Calculated properties

[HSE06's gap, shifted by Allen-Heine-Cardona theory (r²SCAN) and a learned potential's expansion (of a structure that only it relaxed)] defect chalcopyrite ZnGa2Se4 (space group I-4): band gap at 300 K, with r2SCAN's phonons = 2.33 eV
[HSE06's gap, shifted by Allen-Heine-Cardona theory (r²SCAN) and a learned potential's expansion (of a structure that only it relaxed)] orthorhombic TlCaBr3 (thallium calcium bromide) (space group Cmcm, No. 63): band gap at 300 K, with r2SCAN's phonons = 4.07 eV
[HSE06's gap, shifted by Allen-Heine-Cardona theory (r²SCAN) and a learned potential's expansion (of a structure that only it relaxed)] tetragonal AlMnSi (space group I4mm, No. 107): band gap at 300 K, with r2SCAN's phonons = 1.92 eV